Calculated properties

crystal & space group & theory & formation energy [eV atom⁻¹] \\
\hline
TaMoO4 & Cmmm & PBE & -2.2 \\
Al2AsSb & R3m & PBEsol & -0.2 \\
CuP2SbSe6 & C2 & r²SCAN+D3(BJ) & -0.2 \\
Ni2RuGe & Fm-3m & MS2 & 0.0 \\